Relaxed structures from a DFT study of interstitial Si near the interface of SiO2 on Si3N4

They can include metastable forms and reference structures, such as a clean host or a free molecule. Learned potentials proposed many of the starting structures, and made any amorphous part.

A periodic cell (H11N81O75Si98), relaxed in r2SCAN:
265
Lattice="11.3 0 0 0 11.3 0 0.0291 0.0511 25.4063" pbc="T T T"
O 6.321 10.134 0.113
Si 6.889 8.614 0.226
N 1.818 6.468 0.313
Si 3.231 9.725 0.289
O 10.525 10.576 0.315
O 8.995 5.917 0.354
N 10.74 7.855 0.407
Si 9.657 2.239 0.671
O 5.007 5.92 0.773
N 4.205 8.36 0.792
O 11.11 2.933 0.917
N 1.693 9.259 0.86
Si 1.177 1.997 1.033
Si 6.139 4.796 1.065
N 3.796 11.139 1.067
N 8.326 3.087 1.26
Si 3.5 3.819 1.286
Si 5.531 10.905 1.258
Si 10.031 6.606 1.389
N 6.29 1.033 1.583
O 2.586 2.522 1.631
N 5.107 3.504 1.694
N 9.29 0.86 1.824
N 6.649 7.953 1.809
Si 1.549 6.119 1.933
Si 10.646 11.111 1.877
Si 7.797 1.586 2.05
N 11.229 5.49 1.96
N 0.705 0.864 2.197
N 2.74 4.95 2.302
N 7.131 5.27 2.41
Si 5.052 8.405 2.351
Si 1.331 9.172 2.562
Si 5.54 2.149 2.693
Si 8.064 3.882 2.777
N 5.232 10.044 2.775
Si 7.42 6.912 2.928
N 9.177 7.085 2.882
N 11.01 9.755 2.851
Si 3.78 11.004 2.861
H 10.296 9.042 2.958
N 1.501 7.519 3.056
N 7.096 2.539 3.382
Si 11.015 4.584 3.408
H 3.651 6.87 3.445
N 2.414 10.159 3.497
N 4.331 1.248 3.595
N 0.918 3.398 3.703
N 9.53 3.819 3.695
N 4.427 7.476 3.664
Si 0.743 1.671 3.813
Si 2.42 4.218 3.814
H 9.744 1.759 4.083
N 10.521 1.247 4.466
Si 9.691 6.675 4.513
N 11.193 5.951 4.604
N 6.857 7.341 4.56
N 2.44 5.628 4.717
Si 1.367 6.878 4.702
N 1.993 1.112 4.883
N 3.489 3.498 4.939
Si 3.554 1.838 5.065
H 7.505 2.408 5.123
N 8.484 5.502 5.115
Si 5.268 7.192 5.133
Si 1.925 10.685 5.089
Si 9.104 3.969 5.427
N 0.389 10.373 5.708
Si 10.361 0.276 5.808
N 9.302 7.739 5.812
N 8.152 2.637 5.891
Si 3.343 4.939 5.936
Si 7.823 6.805 5.898
N 4.878 5.665 5.998
N 1.872 7.628 6.204
N 3.07 10.098 6.249
N 8.99 10.643 6.249
H 5.558 10.685 6.16
H 10.97 4.884 6.347
N 5.087 8.266 6.525
N 4.19 1.503 6.642
N 10.271 4.205 6.623
Si 3.366 8.466 6.775
Si 9.34 9.041 6.858
Si 4.346 11.086 6.867
N 10.813 0.792 7.353
N 2.349 5.049 7.378
Si 5.829 5.248 7.384
N 7.032 6.531 7.369
Si 0.421 10.586 7.432
Si 7.496 2.44 7.451
N 6.1 3.528 7.478
Si 1.865 6.681 7.719
N 7.73 9.124 7.698
Si 8.028 10.852 7.694
N 6.836 0.795 7.756
Si 6.358 8.114 7.813
N 10.777 9.217 7.923
Si 4.74 2.53 7.995
Si 10.306 3.716 8.228
N 0.648 3.067 8.326
N 3.201 7.601 8.287
N 1.646 0.125 8.356
N 8.917 2.688 8.458
Si 0.523 1.411 8.552
N 4.322 10.778 8.582
Si 2.036 3.953 8.682
N 4.97 5.492 8.839
N 0.569 6.81 8.869
N 3.379 2.991 8.96
Si 5.74 0.348 9.126
Si 0.215 8.449 9.239
N 8.828 11.151 9.189
Si 4.341 6.97 9.41
N 5.647 8.112 9.429
N 5.424 1.934 9.536
Si 2.726 10.651 9.454
Si 9.298 1.47 9.595
N 10.236 4.765 9.592
H 5.407 4.981 9.6
N 1.686 9.297 9.824
N 10.934 1.267 10.032
H 9.411 4.664 10.165
N 1.762 4.804 10.165
Si 0.261 5.65 10.194
N 6.43 10.632 10.282
Si 4.079 2.45 10.49
Si 8.002 11.161 10.675
N 10.812 8.572 10.803
Si 5.868 9.108 10.8
N 8.284 1.58 10.966
N 3.87 6.528 11.003
H 8.723 6.904 11.108
Si 2.965 5.062 11.335
Si 2.958 0.723 11.387
Si 1.049 9.158 11.41
Si 0.268 0.999 11.574
N 1.728 1.752 11.745
N 3.942 3.7 11.678
N 11.158 6.198 11.833
Si 9.919 7.459 11.755
O 7.014 8.74 11.929
N 4.463 9.14 11.868
N 0.68 10.604 12.232
Si 3.727 7.634 12.29
N 8.599 10.802 12.272
N 1.995 8.027 12.397
Si 8.825 1.237 12.536
N 10.451 1.66 12.733
O 2.254 5.446 12.767
Si 1.13 6.609 12.923
Si 7.355 9.948 13.008
N 5.994 11.074 13.03
O 5.762 4.714 13.082
O 3.15 11.101 13.131
Si 4.537 3.642 13.311
N 9.582 8.194 13.282
Si 4.568 10.192 13.254
H 10.114 9.057 13.37
O 5.182 2.208 13.646
O 7.81 1.729 13.708
Si 1.523 10.761 13.688
N 4.652 7.064 13.751
Si 6.324 1.155 13.993
Si 6.039 6.008 13.989
O 7.485 6.778 13.955
Si 11.304 1.983 14.149
O 1.046 3.207 14.254
O 0.874 0.643 14.531
O 0.775 6.925 14.493
Si 8.422 8 14.531
O 3.522 3.858 14.61
O 1.567 9.5 14.663
N 7.475 9.452 14.659
N 4.707 9.592 14.875
Si 4.44 7.933 15.23
O 10.19 2.227 15.273
Si 2.173 3.369 15.415
O 6.167 5.256 15.43
Si 1.477 8.069 15.425
O 6.246 0.533 15.498
Si 6.18 10.194 15.641
O 2.978 7.618 15.808
O 9.153 7.853 15.964
O 2.381 1.921 16.196
O 5.552 7.499 16.356
O 1.5 4.42 16.506
O 10.438 5.804 16.834
Si 6.288 6.096 16.793
O 0.766 8.321 16.845
Si 10.218 2.024 16.858
O 8.728 1.563 17.201
Si 9.298 6.872 17.244
Si 1.682 0.943 17.346
O 0.074 0.981 17.267
O 6.075 9.976 17.253
Si 0.17 4.707 17.434
O 7.786 6.27 17.383
O 1.977 10.62 17.461
O 10.575 3.384 17.625
O 5.459 5.246 17.848
Si 1.207 9.306 18.077
O 4.68 2.842 18.33
Si 7.941 1.82 18.574
O 7.26 3.294 18.598
Si 5.799 10.798 18.634
O 6.802 0.73 18.716
O 2.256 1.638 18.696
O 9.706 7.574 18.658
O 11.099 9.781 18.734
O 4.35 0.202 18.772
Si 5.785 3.957 18.754
O 0.549 5.193 18.914
Si 3.819 1.702 19.103
O 2.073 8.417 19.156
Si 9.993 8.911 19.543
O 9.019 1.526 19.732
O 8.562 9.625 19.77
O 6.024 9.86 19.942
O 5.702 4.597 20.228
O 3.821 6.584 20.195
Si 0.717 5.02 20.509
Si 2.493 7.503 20.458
O 3.925 2.18 20.639
O 1.817 3.847 20.699
O 1.308 6.481 20.95
Si 7.368 9.863 20.859
O 10.625 8.791 21.042
Si 4.809 5.635 21.091
Si 8.95 1.014 21.265
O 10.64 4.576 21.3
Si 3.109 3.281 21.492
O 7.651 11.342 21.514
O 10.231 0.096 21.62
O 2.879 8.505 21.683
O 3.938 4.59 21.985
O 5.783 6.559 21.961
O 7.288 8.714 21.998
O 8.937 2.433 22.051
Si 10.845 9.993 22.139
O 1.122 10.304 22.378
Si 10.04 3.562 22.461
O 2.648 2.455 22.776
Si 6.822 7.403 22.858
Si 2.194 9.23 22.946
O 11.28 2.67 22.967
O 8.097 6.471 23.247
O 10.133 9.468 23.485
Si 1.4 2.92 23.658
O 9.358 4.331 23.714
O 1.445 4.604 23.734
O 1.287 8.155 23.764
O 3.688 6.545 23.975
O 3.237 9.832 24.043
Si 8.336 5.365 24.425
N 6.128 7.777 24.377
Si 2.552 5.494 24.544
H 9.566 1.789 24.71
O 1.505 1.85 24.874
O 6.925 4.76 24.997
O 3.376 4.229 25.143
Si 4.714 7.16 25.111
Si 9.978 9.26 25.076
O 8.461 8.874 25.34
Si 1.094 7.985 25.357

A periodic cell (H11N81O75Si98, charge -2), relaxed in r2SCAN:
265
Lattice="11.3 0 0 0 11.3 0 0.0291 0.0511 25.4063" pbc="T T T"
O 6.337 10.136 0.1
Si 6.902 8.614 0.216
N 1.831 6.47 0.308
Si 3.246 9.73 0.279
O 10.532 10.583 0.315
O 9.015 5.925 0.352
N 10.752 7.862 0.405
Si 9.677 2.249 0.673
O 5.022 5.925 0.768
N 4.221 8.365 0.784
O 11.132 2.943 0.903
N 1.708 9.266 0.851
Si 1.195 2.003 1.031
N 3.817 11.145 1.048
Si 6.158 4.806 1.067
Si 5.551 10.913 1.245
N 8.349 3.101 1.261
Si 3.517 3.825 1.283
Si 10.046 6.615 1.394
N 6.314 1.042 1.567
O 2.607 2.526 1.621
N 5.127 3.511 1.685
N 9.307 0.871 1.821
N 6.667 7.957 1.8
Si 1.567 6.129 1.933
Si 10.662 11.121 1.88
Si 7.816 1.6 2.048
N 11.246 5.499 1.959
N 0.719 0.875 2.193
N 2.754 4.955 2.29
Si 5.071 8.413 2.35
N 7.149 5.28 2.409
Si 1.353 9.183 2.559
Si 5.559 2.155 2.684
Si 8.085 3.894 2.783
N 11.03 9.762 2.843
N 5.253 10.055 2.758
Si 7.438 6.924 2.937
N 9.195 7.098 2.879
Si 3.8 11.017 2.851
N 1.524 7.531 3.047
H 10.316 9.052 2.968
N 7.112 2.549 3.373
Si 11.034 4.601 3.417
H 3.668 6.894 3.463
N 2.434 10.177 3.479
N 4.352 1.259 3.575
N 0.936 3.411 3.695
N 9.548 3.836 3.696
N 4.456 7.49 3.665
Si 0.762 1.682 3.821
Si 2.44 4.231 3.812
H 9.769 1.788 4.133
N 10.547 1.248 4.473
Si 9.712 6.693 4.521
N 11.218 5.973 4.596
N 6.881 7.362 4.557
N 2.471 5.647 4.697
Si 1.398 6.898 4.708
N 2.026 1.127 4.863
N 3.514 3.515 4.923
Si 3.586 1.854 5.061
N 8.502 5.525 5.109
Si 5.293 7.214 5.149
Si 1.96 10.699 5.09
H 7.519 2.424 5.151
Si 9.12 3.992 5.438
N 0.43 10.386 5.706
Si 10.403 0.282 5.833
N 9.329 7.757 5.811
N 8.184 2.653 5.896
Si 3.37 4.962 5.932
Si 7.846 6.831 5.907
N 4.908 5.68 5.993
H 5.604 10.71 6.092
N 1.908 7.653 6.192
N 3.125 10.115 6.21
N 9.03 10.65 6.255
H 10.98 4.924 6.363
N 5.121 8.286 6.529
N 4.249 1.517 6.606
N 10.294 4.226 6.618
Si 3.402 8.497 6.786
Si 4.409 11.096 6.843
Si 9.381 9.054 6.876
N 2.361 5.077 7.348
N 10.862 0.793 7.369
Si 5.854 5.265 7.399
N 7.055 6.552 7.37
Si 0.474 10.59 7.445
Si 7.542 2.444 7.475
N 6.148 3.553 7.468
N 6.885 0.803 7.744
Si 1.891 6.707 7.72
N 7.767 9.132 7.697
Si 8.073 10.864 7.715
Si 6.386 8.136 7.848
N 10.825 9.219 7.916
Si 4.78 2.548 7.979
Si 10.35 3.704 8.221
N 1.707 0.127 8.34
N 0.688 3.064 8.288
N 3.225 7.628 8.284
N 8.98 2.664 8.453
N 4.38 10.769 8.532
Si 0.585 1.409 8.576
Si 2.065 3.967 8.653
N 4.982 5.524 8.839
N 3.41 3.018 8.898
N 0.598 6.827 8.854
Si 5.764 0.355 9.113
N 8.884 11.142 9.198
Si 0.253 8.469 9.262
Si 4.357 7.002 9.437
N 5.671 8.131 9.445
N 5.449 1.949 9.492
Si 2.778 10.712 9.513
Si 9.382 1.452 9.616
N 10.265 4.779 9.556
H 5.36 4.967 9.599
N 1.691 9.342 9.861
N 11.027 1.277 10.066
N 1.792 4.811 10.129
H 9.48 4.615 10.17
Si 0.291 5.656 10.176
N 6.453 10.641 10.262
Si 4.053 2.403 10.45
Si 8.019 11.168 10.679
N 10.814 8.544 10.795
Si 5.833 9.145 10.844
N 8.327 1.59 10.942
N 3.853 6.565 11.013
H 8.723 6.881 11.095
Si 2.994 5.065 11.315
Si 3.181 0.658 11.514
Si 1.034 9.173 11.451
Si 0.374 0.976 11.644
N 3.967 3.698 11.63
Si 9.925 7.427 11.742
N 11.167 6.163 11.804
N 4.423 9.172 11.849
N 1.843 1.626 11.935
O 6.992 8.771 11.953
Si 3.703 7.698 12.312
N 0.586 10.576 12.278
N 8.593 10.811 12.268
N 1.947 8.012 12.449
Si 8.851 1.242 12.521
N 10.468 1.683 12.72
O 2.253 5.398 12.735
Si 1.128 6.551 12.926
Si 7.312 9.998 13.023
N 6.003 11.135 13.032
O 5.681 4.786 13.093
Si 4.315 10.496 13.117
Si 4.508 3.651 13.294
N 9.6 8.1 13.284
H 10.247 8.858 13.491
O 7.846 1.79 13.672
O 5.226 2.28 13.704
N 4.571 7.12 13.779
O 2.816 10.534 13.907
Si 1.225 10.603 13.862
Si 6.364 1.194 13.976
Si 5.942 6.079 14.006
O 7.401 6.825 13.981
Si 11.245 1.957 14.178
O 1.01 3.163 14.256
O 0.765 6.713 14.52
Si 8.413 8.008 14.51
O 3.473 3.841 14.603
O 0.63 0.565 14.668
O 0.659 9.327 14.711
N 7.58 9.506 14.658
N 4.857 9.68 14.829
Si 4.383 8.122 15.191
O 10.15 2.32 15.313
Si 2.134 3.331 15.397
O 6.072 5.323 15.449
Si 1.253 8.003 15.407
O 6.359 0.6 15.503
O 2.841 7.971 15.626
Si 6.252 10.251 15.59
O 9.142 7.801 15.952
O 2.342 1.877 16.178
O 5.332 7.529 16.431
O 1.429 4.361 16.518
Si 6.142 6.169 16.805
Si 10.193 2.002 16.875
O 10.296 5.709 16.885
O 0.749 8.08 16.956
O 8.71 1.508 17.226
Si 9.198 6.843 17.243
O 6.212 10.013 17.233
O 0.032 0.945 17.292
Si 1.64 0.865 17.288
Si 0.102 4.661 17.444
O 7.648 6.353 17.408
O 1.91 10.528 17.389
O 10.548 3.324 17.724
O 5.375 5.244 17.862
Si 1.193 9.204 18.05
O 4.653 2.814 18.314
O 7.239 3.302 18.544
Si 7.919 1.826 18.575
Si 5.83 10.789 18.592
O 4.356 0.153 18.709
O 2.239 1.532 18.657
Si 5.754 3.942 18.715
O 9.631 7.534 18.671
O 11.099 9.709 18.727
O 6.77 0.762 18.809
O 0.522 5.197 18.909
Si 3.8 1.641 19.048
O 2.094 8.406 19.185
Si 9.97 8.871 19.525
O 8.99 1.567 19.757
O 8.568 9.639 19.767
O 6.024 9.851 19.922
O 5.707 4.551 20.215
O 3.838 6.559 20.206
Si 0.711 5.003 20.49
Si 2.507 7.476 20.459
O 3.886 2.119 20.598
O 1.803 3.817 20.677
Si 7.361 9.856 20.839
O 1.326 6.449 20.957
O 10.594 8.761 21.041
Si 4.821 5.589 21.079
Si 8.941 1.004 21.265
O 10.641 4.557 21.305
Si 3.1 3.238 21.45
O 7.653 11.319 21.532
O 10.232 0.085 21.603
O 2.899 8.469 21.697
O 3.937 4.541 21.958
O 5.798 6.5 21.972
O 7.274 8.691 21.972
O 8.942 2.406 22.092
Si 10.841 9.976 22.112
O 1.124 10.276 22.343
Si 10.045 3.546 22.466
O 2.646 2.433 22.754
Si 6.825 7.385 22.844
Si 2.198 9.217 22.933
O 11.288 2.663 22.979
O 8.113 6.474 23.247
O 10.149 9.475 23.482
Si 1.416 2.914 23.652
O 9.37 4.33 23.717
O 1.462 4.596 23.732
O 1.291 8.153 23.763
O 3.701 6.542 23.97
O 3.238 9.833 24.031
Si 8.354 5.37 24.427
N 6.138 7.775 24.366
Si 2.564 5.493 24.542
H 9.579 1.796 24.714
O 1.529 1.85 24.872
O 6.942 4.768 24.997
O 3.396 4.231 25.137
Si 4.726 7.163 25.106
Si 9.992 9.266 25.072
O 8.474 8.875 25.327
Si 1.106 7.99 25.357

A periodic cell (H11N81O75Si98, charge -1, net moment 1 μB), relaxed in r2SCAN:
265
Lattice="11.3 0 0 0 11.3 0 0.0291 0.0511 25.4063" pbc="T T T"
O 6.327 10.136 0.102
Si 6.894 8.616 0.218
N 1.821 6.47 0.304
Si 3.238 9.729 0.277
O 10.523 10.586 0.31
O 9.004 5.921 0.356
N 10.745 7.861 0.405
Si 9.664 2.251 0.668
O 5.012 5.925 0.771
N 4.21 8.365 0.785
N 1.698 9.268 0.844
O 11.119 2.945 0.904
Si 1.182 2.006 1.031
N 3.805 11.147 1.047
Si 6.145 4.804 1.067
Si 5.539 10.915 1.245
N 8.336 3.102 1.261
Si 3.506 3.825 1.282
Si 10.036 6.615 1.392
N 6.301 1.044 1.57
O 2.592 2.53 1.626
N 5.114 3.512 1.688
N 9.295 0.872 1.817
N 6.655 7.961 1.803
Si 1.556 6.13 1.927
Si 10.648 11.124 1.873
Si 7.804 1.6 2.046
N 11.236 5.502 1.958
N 0.705 0.878 2.192
N 2.744 4.959 2.289
Si 5.058 8.417 2.347
N 7.135 5.28 2.411
Si 1.336 9.187 2.549
Si 5.547 2.157 2.684
Si 8.07 3.894 2.78
N 11.015 9.765 2.837
N 5.238 10.059 2.76
Si 3.784 11.019 2.846
Si 7.425 6.924 2.933
N 9.181 7.096 2.882
N 1.508 7.535 3.04
H 10.301 9.053 2.954
N 7.101 2.547 3.377
Si 11.021 4.605 3.412
H 3.655 6.895 3.458
N 2.416 10.181 3.475
N 4.334 1.263 3.573
N 0.921 3.417 3.696
N 9.534 3.842 3.696
N 4.437 7.497 3.665
Si 0.745 1.689 3.812
Si 2.424 4.238 3.808
H 9.752 1.803 4.102
N 10.523 1.261 4.458
Si 9.696 6.693 4.52
N 11.201 5.975 4.6
N 6.865 7.359 4.559
N 2.454 5.658 4.693
Si 1.377 6.905 4.695
N 2.002 1.133 4.865
N 3.491 3.522 4.93
Si 3.564 1.859 5.049
H 7.523 2.412 5.144
N 8.489 5.522 5.123
Si 5.277 7.218 5.141
Si 1.934 10.706 5.078
Si 9.113 3.988 5.434
N 0.394 10.395 5.685
Si 10.363 0.296 5.81
N 9.309 7.76 5.812
N 8.185 2.641 5.895
Si 3.345 4.973 5.927
Si 7.829 6.831 5.906
N 4.884 5.69 5.996
H 5.595 10.704 6.109
N 1.88 7.669 6.183
N 3.104 10.123 6.204
N 8.999 10.653 6.249
H 10.981 4.908 6.356
N 5.1 8.292 6.527
N 4.236 1.52 6.595
N 10.288 4.217 6.618
Si 3.379 8.502 6.768
Si 4.389 11.102 6.83
Si 9.349 9.057 6.869
N 2.316 5.1 7.336
N 10.812 0.803 7.355
Si 5.841 5.279 7.388
N 7.037 6.566 7.374
Si 0.424 10.595 7.41
Si 7.532 2.454 7.466
N 6.147 3.568 7.453
N 6.862 0.813 7.747
Si 1.859 6.728 7.707
N 7.741 9.144 7.706
Si 8.048 10.872 7.707
Si 6.361 8.147 7.838
Si 4.778 2.566 7.938
N 10.792 9.231 7.919
Si 10.334 3.712 8.223
N 1.665 0.125 8.282
N 0.674 3.064 8.305
N 3.199 7.639 8.275
N 8.957 2.681 8.467
N 4.35 10.79 8.534
Si 0.55 1.406 8.552
Si 2.045 3.989 8.634
N 3.429 3.094 8.85
N 4.976 5.543 8.833
N 0.579 6.848 8.864
Si 5.739 0.373 9.111
N 8.843 11.156 9.205
Si 0.237 8.49 9.258
Si 4.334 7.013 9.418
N 5.634 8.16 9.447
Si 2.736 10.72 9.433
N 5.433 1.972 9.475
Si 9.349 1.464 9.619
N 10.257 4.782 9.564
H 5.372 5.005 9.598
N 1.694 9.352 9.848
N 10.997 1.258 10.055
H 9.443 4.665 10.15
N 1.777 4.822 10.126
Si 0.277 5.67 10.174
N 6.412 10.67 10.291
Si 4.055 2.484 10.391
Si 7.989 11.182 10.682
N 10.828 8.583 10.811
Si 5.82 9.158 10.842
N 8.31 1.597 10.966
N 3.853 6.565 11.004
H 8.729 6.927 11.095
Si 3.053 0.766 11.297
Si 2.976 5.074 11.31
Si 1.063 9.18 11.445
Si 0.326 0.971 11.628
N 3.959 3.715 11.626
Si 9.933 7.463 11.746
N 11.162 6.192 11.809
N 1.784 1.686 11.889
O 6.981 8.765 11.947
N 4.427 9.164 11.924
Si 3.71 7.651 12.322
N 0.66 10.591 12.286
N 8.566 10.812 12.275
Si 8.827 1.239 12.543
N 1.974 8.019 12.451
N 10.451 1.657 12.738
O 2.248 5.418 12.737
Si 1.122 6.572 12.928
Si 7.32 9.97 13.028
O 5.737 4.722 13.076
N 5.955 11.079 13.081
Si 4.517 3.633 13.282
N 9.608 8.159 13.288
Si 4.476 10.237 13.331
H 10.181 8.989 13.423
O 7.805 1.734 13.709
O 5.191 2.232 13.685
O 3.016 10.859 13.694
N 4.621 7.047 13.777
Si 1.399 10.684 13.819
O 7.456 6.798 13.948
Si 6.319 1.16 14.018
Si 6.017 6.011 13.987
Si 11.267 1.961 14.176
O 1.018 3.179 14.266
O 0.756 6.772 14.515
Si 8.431 7.993 14.519
O 0.734 0.597 14.629
O 3.491 3.846 14.587
O 1.043 9.392 14.719
N 7.546 9.472 14.669
N 4.824 9.546 14.919
Si 4.425 7.942 15.249
O 10.157 2.274 15.301
Si 2.158 3.336 15.402
O 6.178 5.253 15.425
Si 1.346 7.99 15.436
O 6.285 0.535 15.531
O 2.909 7.74 15.73
Si 6.245 10.186 15.653
O 9.142 7.797 15.964
O 2.372 1.887 16.187
O 5.452 7.44 16.432
O 1.477 4.373 16.52
Si 6.247 6.066 16.804
Si 10.209 1.998 16.872
O 10.38 5.734 16.86
O 0.752 8.142 16.936
O 8.726 1.506 17.222
O 0.059 0.948 17.277
Si 1.667 0.881 17.307
Si 9.26 6.83 17.252
O 6.183 9.953 17.275
Si 0.148 4.663 17.445
O 7.737 6.261 17.417
O 1.943 10.545 17.408
O 10.569 3.334 17.688
O 5.43 5.17 17.834
Si 1.204 9.231 18.067
O 4.686 2.774 18.336
Si 7.946 1.789 18.588
O 7.267 3.263 18.593
Si 5.829 10.76 18.637
O 2.257 1.544 18.674
Si 5.783 3.901 18.747
O 9.674 7.537 18.669
O 11.106 9.73 18.734
O 4.362 0.133 18.753
O 6.797 0.717 18.786
O 0.544 5.183 18.916
Si 3.814 1.627 19.085
O 2.097 8.403 19.179
Si 9.989 8.875 19.538
O 9.027 1.516 19.751
O 8.573 9.617 19.776
O 6.033 9.831 19.961
O 5.713 4.555 20.22
O 3.841 6.554 20.196
Si 0.722 4.998 20.504
Si 2.514 7.474 20.461
O 3.901 2.118 20.626
O 1.814 3.813 20.689
Si 7.38 9.843 20.865
O 1.331 6.45 20.957
O 10.618 8.761 21.045
Si 4.824 5.594 21.084
Si 8.96 0.995 21.276
O 10.646 4.559 21.306
Si 3.109 3.241 21.471
O 7.669 11.315 21.538
O 10.248 0.081 21.621
O 2.907 8.469 21.692
O 3.945 4.547 21.966
O 5.798 6.514 21.966
O 7.299 8.686 21.998
O 8.945 2.411 22.072
Si 10.857 9.972 22.126
O 1.137 10.277 22.349
Si 10.046 3.548 22.467
O 2.651 2.435 22.771
Si 6.827 7.38 22.856
Si 2.208 9.212 22.934
O 11.288 2.659 22.974
O 8.109 6.46 23.251
O 10.152 9.464 23.484
Si 1.411 2.913 23.655
O 9.367 4.321 23.722
O 1.455 4.597 23.727
O 1.292 8.148 23.757
O 3.696 6.542 23.97
O 3.246 9.826 24.031
Si 8.348 5.359 24.431
N 6.133 7.771 24.371
Si 2.557 5.493 24.539
H 9.567 1.799 24.71
O 1.517 1.848 24.875
O 6.932 4.763 24.999
O 3.385 4.23 25.137
Si 4.718 7.162 25.108
Si 9.984 9.266 25.073
O 8.465 8.877 25.328
Si 1.098 7.989 25.35
